Task: estimate the r2SCAN, against HSE06's band edges result for vanadium at the In position in InS (space group Pnnm, #58).
Answer: donor transition level below the conduction band minimum 1.83 eV, acceptor ionisation energy (E_A − E_V) 1.55 eV and trap depth of the deepest defect level, relative to the nearest band edge 0.65 eV

Task: estimate the r2SCAN+rVV10, against HSE06's band edges result for Fe in an interstitial position in Ga7Te10 (space group R32, #155).
Answer: donor transition level below the conduction band minimum 0.35 eV, acceptor ionisation energy (E_A − E_V) 1.24 eV and trap depth of the deepest defect level, relative to the nearest band edge 0.50 eV

Q: What does a hydrogen-like model (on r2SCAN+rVV10's band mass) give for interstitial Zn in zinc-blende InAs (space group F-43m) (remark: a hydrogen-like estimate)?
A: The donor transition level below the conduction band minimum is 0.00 eV and the trap depth of the deepest defect level, relative to the nearest band edge is 0.01 eV.

Q: What does r2SCAN, against HSE06's band edges give for Ag at the Zn position in Zn4V2O9 (space group P21, #4)?
A: The donor transition level below the conduction band minimum is 2.99 eV, the acceptor ionisation energy (E_A − E_V) is 1.79 eV, the trap depth of the deepest defect level, relative to the nearest band edge is 1.79 eV, the photon energy ħω_max at the maximum of the defect emission band is 1.42 eV and the classical capture barrier is 0.65 eV.